Computed values

r²SCAN+rVV10 with HSE06 band edges run on Cd2 Mg1 Te4 Zn1 in I-4, zinc vacancy (V_{Zn}) (remark: further charges may be stable) finished: (+2/0) transition level above the valence band = 0.10 eV, (+2/0) transition level below the conduction band = 2.04 eV, (-1/-2) double acceptor level above the valence band = 0.93 eV, (-1/-2) double acceptor level below the conduction band = 1.21 eV